Simulation summary

DFT (PBEsol) run on polar orthorhombic (Pca21) HfO2 with Ba on 3.12% of the cation sites and Ta on 6.25% of the cation sites, stress-free, one quasi-random Hf29Ta2BaO64 cell, uniform polarization reversal with oxygen crossing the cation planes, through Pbcm (remark: not checked against measurements) finished: polarization switching barrier = 146.4 meV per formula unit, energy of the switched state referenced to the as-built state, dopants staying on the same sites = -0.2 meV per formula unit, Ps = ΔP/2 along the c axis = 67.3 μC/cm²
r²SCAN+rVV10 run on polar orthorhombic (Pca21) Hf0.5Zr0.5O2 with Er on 6.25% of the cation sites and compensating vacancies on 1.56% of the O sites, (001) film at -2% biaxial strain, one quasi-random Hf15Zr15Er2O63 cell, lowest unconstrained path found for polarization reversal in 32 formula units (remark: not checked against measurements; the path passes a structure below both polar states) finished: polarization switching barrier = 29.2 meV per formula unit
DFT (PBEsol) run on polar orthorhombic (Pca21) ZrO2 with La on 6.25% of the cation sites and Ta on 6.25% of the cation sites, (001) film at +2% biaxial strain, one quasi-random Zr28La2Ta2O64 cell, uniform polarization reversal with oxygen crossing the cation planes, through Pbcm (remark: not checked against measurements) finished: polarization switching barrier = 139.7 meV per formula unit, energy of the switched state referenced to the as-built state, dopants staying on the same sites = -1.2 meV per formula unit, Ps = ΔP/2 along the c axis = 71.4 μC/cm²
r2SCAN meta-GGA run on polar orthorhombic (Pca21) HfO2 with Be on 3.12% of the cation sites and compensating vacancies on 1.56% of the O sites, (001) film at 0% biaxial strain, one quasi-random Hf31BeO63 cell, uniform polarization reversal with oxygen crossing the cation planes, through Pbcm (remark: not checked against measurements) finished: polarization switching barrier = 187.7 meV per formula unit, energy of the switched state referenced to the as-built state, dopants staying on the same sites = 16.5 meV per formula unit, Ps = ΔP/2 along the c axis = 71.7 μC/cm²
r²SCAN+rVV10 run on polar orthorhombic (Pca21) Hf0.5Zr0.5O2 with Ga on 12.5% of the cation sites and compensating vacancies on 3.12% of the O sites, (001) film at 0% biaxial strain, one quasi-random Hf14Zr14Ga4O62 cell, uniform polarization reversal with oxygen crossing the cation planes, through Pbcm (remark: not checked against measurements; includes an atom's hop to another site) finished: polarization switching barrier = 147.4 meV per formula unit, energy of the switched state referenced to the as-built state, dopants staying on the same sites = 18.2 meV per formula unit, Ps = ΔP/2 along the c axis = 76.3 μC/cm²
HSE06 on r²SCAN+rVV10 geometries run on HfO₂:(Si,Sn) in the polar Pca2₁ phase, on 3.12% and 3.12% of cation sites respectively, stress-free, one quasi-random Hf30SiSnO64 cell, uniform polarization reversal through the tetragonal structure (remark: not checked against measurements; the tetragonal structure is distorted) finished: polarization switching barrier = 40.0 meV per formula unit
r2SCAN meta-GGA run on (Sr, Ti)-codoped w-AlN with Sr on 4.17% and Ti on 4.17% of cation sites, stress-free, one quasi-random Al44Sr2Ti2N48 cell, uniform polarization reversal through the layered hexagonal structure (remark: not checked against measurements) finished: polarization switching barrier = 248.9 meV per formula unit, energy of the switched state referenced to the as-built state, dopants staying on the same sites = 8.4 meV per formula unit, Ps = ΔP/2 along the c axis = 130.3 μC/cm²
DFT (PBEsol) run on Zn-doped polar orthorhombic ZrO₂ (Pca2₁) with Zn on 3.12% of cation sites and charge-compensating vacancies on 1.56% of O sites, (111) film at -2% biaxial strain, one quasi-random Zr31ZnO63 cell, uniform polarization reversal with oxygen crossing the cation planes, through Pbcm (remark: not checked against measurements) finished: polarization switching barrier = 114.0 meV per formula unit, energy of the switched state referenced to the as-built state, dopants staying on the same sites = 0.0 meV per formula unit, Ps = ΔP/2 along the c axis = 63.9 μC/cm²
r2SCAN meta-GGA run on (Ca, Hf)-codoped w-AlN with Ca on 16.7% and Hf on 16.7% of cation sites, (0001) film at -1% biaxial strain, one quasi-random Al32Ca8Hf8N48 cell, lowest unconstrained path found for polarization reversal in 48 formula units (remark: not checked against measurements) finished: polarization switching barrier = 40.0 meV per formula unit
DFT-LDA run on Be-doped wurtzite ZnO with Be on 8.33% of cation sites, (0001) film at -2% biaxial strain, one quasi-random Zn44Be4O48 cell, lowest unconstrained path found for polarization reversal in 48 formula units (remark: not checked against measurements) finished: polarization switching barrier = 71.3 meV per formula unit
HSE06 on r²SCAN+rVV10 geometries run on Lu-doped polar orthorhombic Hf₀.₅Zr₀.₅O₂ (Pca2₁) with Lu on 6.25% of cation sites and charge-compensating vacancies on 1.56% of O sites, (111) film at +2% biaxial strain, one quasi-random Hf15Zr15Lu2O63 cell, uniform polarization reversal with the polar and spacer layers swapping roles (remark: not checked against measurements) finished: polarization switching barrier = 29.6 meV per formula unit
DFT-LDA run on La- and H-doped o-ZrO₂ (Pca2₁), La on 3.12% of cation sites and H on 1.56% of anion sites, stress-free, one quasi-random Zr31LaO63H cell, uniform polarization reversal with oxygen crossing the cation planes, through Pbcm (remark: not checked against measurements) finished: polarization switching barrier = 130.8 meV per formula unit, energy of the switched state referenced to the as-built state, dopants staying on the same sites = -0.1 meV per formula unit, Ps = ΔP/2 along the c axis = 65.8 μC/cm²
r²SCAN+rVV10 run on anion-substituted WZ Al₀.₆₇Sc₀.₃₃N ([P] = 4.17% of anions), stress-free, one quasi-random Al32Sc16P2N46 cell, lowest unconstrained path found for polarization reversal in 48 formula units (remark: not checked against measurements) finished: polarization switching barrier = 62.6 meV per formula unit
HSE06 on r²SCAN+rVV10 geometries run on polar orthorhombic (Pca21) ZrO2 with Y on 6.25% of the cation sites and Nb on 6.25% of the cation sites, (001) film at +2% biaxial strain, one quasi-random Zr28Y2Nb2O64 cell, uniform polarization reversal with oxygen crossing the cation planes, through Pbcm (remark: not checked against measurements) finished: polarization switching barrier = 178.3 meV per formula unit
HSE06 on r²SCAN+rVV10 geometries run on (Li, P)-codoped w-AlN with Li on 8.33% and P on 8.33% of cation sites, stress-free, one quasi-random Al40Li4P4N48 cell, lowest unconstrained path found for polarization reversal in 48 formula units (remark: not checked against measurements) finished: polarization switching barrier = 61.6 meV per formula unit
HSE06 on r²SCAN+rVV10 geometries run on wurtzite GaN with Ca on 4.17% of the cation sites and Ge on 4.17% of the cation sites, stress-free, one quasi-random Ga44Ca2Ge2N48 cell, lowest unconstrained path found for polarization reversal in 48 formula units (remark: not checked against measurements) finished: polarization switching barrier = 101.7 meV per formula unit